DFT results

Crystal & Symmetry & Theory & Volume per atom [Å^3/atom] \\
\hline
TaNbC$_2$ & P$\bar{6}$m2, No. 187 & DFT-PBEsol & 11.3 \\